Computed values

| Compound | Space group | Case | Functional | Remark | Result |
|---|---|---|---|---|---|
| HfV2S4Se2 | P-3m1 | on the lattice of TiV2S4Se2 | rVV10 | - | magnetic moment 0.20 μB/atom |
| MgPbSn2Te4 | P2/m | - | DFT (PBEsol) | - | volume 30.5 Å³/atom |
| Hf6N2O | No. 162 | - | DFT (PBEsol) | - | calculated band gap 0.00 eV |
| Cd6Te5Se | Cm | - | DFT (PBEsol) | - | longitudinal speed of sound in a polycrystal 3.242 km/s; transverse speed of sound in a polycrystal 1.550 km/s; elastic Debye temperature 161.7 K |
| MgLa3N | No. 123 | constrained to the La3ZnN lattice | TM | - | density of states within about 0.2 eV of the Fermi level 0.802 states/eV per atom |
| GaInZn2Ag4 | No. 65 | - | PBEsol+D3(BJ) | - | density of states within about 0.2 eV of the Fermi level 0.265 states/eV per atom |
| Ca6Se5 | No. 12 | - | DFT (PBEsol) | - | elastic Debye temperature 317.2 K |
| MoSTe | No. 8 | uniaxial strain ε = +3% along [010] | rVV10 | - | lowest optical phonon at the zone centre (negative if imaginary) 76.09 cm⁻¹ |
| RbS3Br | No. 160 | - | r2SCAN meta-GGA | - | formation energy -0.43 eV/atom |
| IrRuGe2 | No. 26 | - | SevenNet-l3i5 (machine-learned potential) | - | shear modulus (Hill average) 55.14 GPa; Young's modulus (Hill average) 150.9 GPa; Poisson's ratio (Hill average) 0.368; longitudinal speed of sound in a polycrystal 4.720 km/s; transverse speed of sound in a polycrystal 2.157 km/s; elastic Debye temperature 291.2 K |
| In6NP4As | No. 156 | at p = 0.5 GPa | PET-OMat-S (machine-learned potential) | - | volume 25.0 Å³/atom |
| Au2YGe2 | No. 139 | - | DFT (PBEsol) | - | density of states within about 0.2 eV of the Fermi level 0.255 states/eV per atom; shear modulus (Hill average) 27.62 GPa; Young's modulus (Hill average) 76.41 GPa; elastic constant C11 136.2 GPa; elastic constant C12 81.51 GPa; elastic constant C13 98.94 GPa |
| In4PAs2Sb | No. 115 | - | optB88-vdW | - | formation energy -0.16 eV/atom |
| rhombohedral silver fulminate (AgNCO) | - | at p = 4 GPa | r2SCAN meta-GGA | doubtful: two programs disagree under PBEsol | longest distance from N to its first shell of neighbours 1.234 Å |
| Zn2CaSrCl8 | No. 82 | [001]–[110] shear strain: +5.4% | r2SCAN meta-GGA | - | energy relative to the unstrained cell 2.956 meV/atom; shear stress 0.711 GPa |
| AlInPAs | No. 160 | biaxially strained by +1% in the (0001) plane | r2SCAN meta-GGA | - | strain normal to the (0001) plane -0.518 % |